Calculated properties

## SiH2OH* → SiHOH* + H* on Ru(0001)
harmonic transition-state theory on RPBE//rev-vdW-DF2 results
remark: a bond is so stretched that an adsorbate may be little more than its pieces
decadic logarithm of the forward rate coefficient in s⁻¹ at 200 °C: 13.0
decadic logarithm of the forward rate coefficient in s⁻¹ at 300 °C: 13.0
decadic logarithm of the forward rate coefficient in s⁻¹ at 400 °C: 13.0
log10(k_rev/s⁻¹) at 300 °C, per site at unit coverages: 10.3

## the reaction CH3C(CH2)CH2* → CH3C(CH)CH2* + H* on Mo(321)
harmonic transition-state theory on optB88-vdW//rev-vdW-DF2 results
remark: the same calculation in rev-vdW-DF2 missed its lab check on barriers
decadic logarithm of the forward rate coefficient in s⁻¹ at 200 °C: 4.0
decadic logarithm of the forward rate coefficient in s⁻¹ at 300 °C: 5.6
decadic logarithm of the forward rate coefficient in s⁻¹ at 400 °C: 6.7
log10(k_rev/s⁻¹) at 300 °C, per site at unit coverages: 2.6